Calculated properties

We ran r2SCAN meta-GGA on the polar Pca2₁ phase of HfO<sub>2</sub> with 6.25 cat.% Gd and compensating vacancies on 1.56% of O sites ((111) layer strained biaxially by -2%, random alloy modelled by a single Hf<sub>30</sub>Gd<sub>2</sub>O<sub>63</sub> SQS, no domain walls, long axis as 1 and polarization direction as 3, fluorite taken as the nonpolar reference) (remark: not checked against measurements) and found that its elastic constant C11 is 410 GPa, its elastic constant C22 is 407 GPa, its elastic constant C33 is 403 GPa, its elastic constant C23 is 140 GPa, its elastic constant C13 is 135 GPa and its elastic constant C12 is 170 GPa.
We ran DFT (PBEsol) on cation-codoped polar orthorhombic HfO<sub>2</sub> containing Ba (3.12% of cation sites) and Nb (6.25% of cation sites) (zero external stress, one Hf<sub>29</sub>Nb<sub>2</sub>BaO<sub>64</sub> SQS supercell, one domain, index 1 for the long axis and 3 for the polar axis, pointing along P relative to fluorite) (remark: not checked against measurements) and found that its elastic constant C11 is 355 GPa, its elastic constant C22 is 375 GPa, its elastic constant C33 is 355 GPa, its elastic constant C23 is 127 GPa, its elastic constant C13 is 107 GPa and its elastic constant C12 is 143 GPa.
When the polar Pca2₁ phase of Hf<sub>0.5</sub>Zr<sub>0.5</sub>O<sub>2</sub> with 6.25 cat.% Sc and compensating vacancies on 1.56% of O sites ((001) layer strained biaxially by -1%, random alloy modelled by a single Hf<sub>15</sub>Zr<sub>15</sub>Sc<sub>2</sub>O<sub>63</sub> SQS, no domain walls, long axis as 1 and polarization direction as 3, fluorite taken as the nonpolar reference) is calculated with r2SCAN meta-GGA (remark: not checked against measurements), the elastic constant C11 is 401 GPa, the elastic constant C22 is 400 GPa, the elastic constant C33 is 410 GPa, the elastic constant C23 is 140 GPa, the elastic constant C13 is 123 GPa and the elastic constant C12 is 168 GPa.
When wurtzite AlN with Ca on 16.7% of the cation sites and Hf on 16.7% of the cation sites ((0001) film at +3% biaxial strain, one quasi-random Al32Ca8Hf8N48 cell, single domain) is calculated with DFT-LDA (remark: not checked against measurements), the elastic constant C11 is 249 GPa, the elastic constant C12 is 120 GPa, the elastic constant C13 is 115 GPa, the elastic constant C33 is 152 GPa and the elastic constant C44 is 99 GPa.
We ran DFT (PBEsol) on the polar Pca2₁ phase of ZrO<sub>2</sub> with 6.25 cat.% Sr and compensating vacancies on 3.12% of O sites ((111) layer strained biaxially by -2%, random alloy modelled by a single Zr<sub>30</sub>Sr<sub>2</sub>O<sub>62</sub> SQS, no domain walls, long axis as 1 and polarization direction as 3, fluorite taken as the nonpolar reference) (remark: not checked against measurements) and found that its elastic constant C11 is 348 GPa, its elastic constant C22 is 349 GPa, its elastic constant C33 is 351 GPa, its elastic constant C23 is 126 GPa, its elastic constant C13 is 129 GPa and its elastic constant C12 is 154 GPa.
When the polar Pca2₁ phase of Hf<sub>0.5</sub>Zr<sub>0.5</sub>O<sub>2</sub> with 6.25 cat.% Mg and compensating vacancies on 3.12% of O sites (zero external stress, one Hf<sub>15</sub>Zr<sub>15</sub>Mg<sub>2</sub>O<sub>62</sub> SQS supercell, one domain, index 1 for the long axis and 3 for the polar axis, pointing along P relative to fluorite) is calculated with HSE06 hybrid DFT (remark: not checked against measurements), the elastic constant C11 is 340 GPa, the elastic constant C22 is 389 GPa, the elastic constant C33 is 400 GPa, the elastic constant C23 is 129 GPa, the elastic constant C13 is 99 GPa and the elastic constant C12 is 131 GPa.
When polar orthorhombic (Pca21) Hf0.5Zr0.5O2 with uncompensated vacancies on 3.12% of the O sites ((111) film at -2% biaxial strain, one quasi-random Hf16Zr16O62 cell, single domain, axis 1 the long one and 3 along the polarization as counted from fluorite) is calculated with DFT (PBEsol) (remark: not checked against measurements), the elastic constant C11 is 409 GPa, the elastic constant C22 is 382 GPa, the elastic constant C33 is 330 GPa, the elastic constant C23 is 128 GPa, the elastic constant C13 is 131 GPa and the elastic constant C12 is 178 GPa.
We ran DFT (PBEsol) on wurtzite ZnO with Be on 25% of the cation sites ((0001) film at -1% biaxial strain, one quasi-random Zn36Be12O48 cell, single domain) (remark: not checked against measurements) and found that its elastic constant C11 is 240 GPa, its elastic constant C12 is 132 GPa, its elastic constant C13 is 113 GPa, its elastic constant C33 is 259 GPa and its elastic constant C44 is 48 GPa.
We ran DFT-LDA on cation-codoped polar orthorhombic HfO<sub>2</sub> containing La (12.5% of cation sites) and W (6.25% of cation sites) (zero external stress, one Hf<sub>26</sub>La<sub>4</sub>W<sub>2</sub>O<sub>64</sub> SQS supercell, one domain, index 1 for the long axis and 3 for the polar axis, pointing along P relative to fluorite) (remark: not checked against measurements) and found that its elastic constant C11 is 325 GPa, its elastic constant C22 is 354 GPa, its elastic constant C33 is 352 GPa, its elastic constant C23 is 137 GPa, its elastic constant C13 is 116 GPa and its elastic constant C12 is 139 GPa.
When the polar Pca2₁ phase of HfO<sub>2</sub> with 6.25 cat.% Y and compensating vacancies on 1.56% of O sites ((111) layer strained biaxially by -3%, random alloy modelled by a single Hf<sub>30</sub>Y<sub>2</sub>O<sub>63</sub> SQS, no domain walls, long axis as 1 and polarization direction as 3, fluorite taken as the nonpolar reference) is calculated with DFT-LDA (remark: not checked against measurements), the elastic constant C11 is 454 GPa, the elastic constant C22 is 420 GPa, the elastic constant C33 is 396 GPa, the elastic constant C23 is 151 GPa, the elastic constant C13 is 172 GPa and the elastic constant C12 is 209 GPa.
We ran DFT (PBEsol) on polar orthorhombic HfO<sub>2</sub> (space group 29) with a cation-site Ce fraction of 3.12% (zero external stress, one Hf<sub>31</sub>CeO<sub>64</sub> SQS supercell, one domain, index 1 for the long axis and 3 for the polar axis, pointing along P relative to fluorite) (remark: not checked against measurements) and found that its elastic constant C11 is 386 GPa, its elastic constant C22 is 396 GPa, its elastic constant C33 is 385 GPa, its elastic constant C23 is 132 GPa, its elastic constant C13 is 119 GPa and its elastic constant C12 is 153 GPa.
When wurtzite GaN with Sc on 33.3% of the cation sites ((0001) film at -1% biaxial strain, one quasi-random Ga32Sc16N48 cell, single domain) is calculated with r2SCAN+rVV10 (remark: not checked against measurements), the elastic constant C11 is 295 GPa, the elastic constant C12 is 150 GPa, the elastic constant C13 is 129 GPa, the elastic constant C33 is 259 GPa and the elastic constant C44 is 72 GPa.